orthorhombic CdSO4 (Cmcm) by HSE => net moment 0.00 μB/atom
monoclinic CuIn17Sb6S36 (Pm) by HSEsol => net moment 0.00 μB/atom
orthorhombic BaSrPb2O6 (Pmn21) by r²SCAN => net moment 0.00 μB/atom
TlCu16B15S32 (P-4) by r2SCANh => net moment 0.00 μB/atom
rhombohedral Zn3IO6 (R3) by r²SCAN => net moment 0.00 μB/atom
orthorhombic BiScO3 (Pca21) by r²SCAN => net moment 0.00 μB/atom
monoclinic RhTi2Te4 (C2/m) by r²SCAN => net moment 0.00 μB/atom
monoclinic Li2Sn3Br8 (C2/m) by HSEsol => net moment 0.00 μB/atom
hexagonal Cr8AlGe2C4 (P-6m2) by r²SCAN => net moment 0.15 μB/atom
triclinic LaMo6Se4S4 (P1) by r²SCAN => net moment 0.00 μB/atom
trigonal Ti2W (P-3m1) by r²SCAN => net moment 0.00 μB/atom
orthorhombic Cs3Li2GeAsP2 (C222) by rev-vdW-DF2 => net moment 0.00 μB/atom
HfRh (Pmma) by r²SCAN => net moment 0.00 μB/atom
tetragonal Cs3TaP8 (I4/mcm) by vdW-DF-cx => net moment 0.00 μB/atom
trigonal Rh (P-31m) by r²SCAN => net moment 0.20 μB/atom
tetragonal ordered BeTe0.25Se0.75 (I-42m) by r2SCAN+rVV10 => net moment 0.00 μB/atom
MgMnIrSn (F-43m) by r²SCAN => net moment 1.00 μB/atom
tetragonal RhAl2 (I4/mmm) by GGA-PBEsol => net moment 0.00 μB/atom
orthorhombic LiZn2InSe4 (Pmn21) by HSE => net moment 0.00 μB/atom
tetragonal DyRe4Al8 (I4/mmm) by r²SCAN (remark: 4f moments left out) => net moment 0.00 μB/atom
trigonal Gd3O(CO3)3(OH) (P31c) by r²SCAN (remark: the magnetic order is undecided) => net moment 0.00 μB/atom
orthorhombic Ba2GaAs2F (Ibam) by HSE06+D3 => net moment 0.00 μB/atom
Cs2CaGeCl6 (Fm-3m) by r²SCAN => net moment 0.00 μB/atom
BaPtZn (P63/mmc) by r²SCAN => net moment 0.00 μB/atom
Pa2GeO6 (P-1) by r2SCAN+rVV10 => net moment 0.00 μB/atom
cubic ZrSi (P213) by r²SCAN => net moment 0.00 μB/atom
monoclinic MgZnGaSbN4 (Pc) by r²SCAN => net moment 0.00 μB/atom
rhombohedral Mn2Co8Pt10B (R-3m) by r²SCAN => net moment 1.28 μB/atom
monoclinic ordered Ge0.0625Si0.9375C (Pm) by r2SCAN+rVV10 => net moment 0.00 μB/atom
RbNa2Al4Ti6N13 (P-3m1) by r²SCAN => net moment 0.00 μB/atom
rhombohedral Ga13Al14Ge2As27 (R3) by HSEsol => net moment 0.00 μB/atom
trigonal NiCu6Zn8 (P-3m1) by r²SCAN => net moment 0.00 μB/atom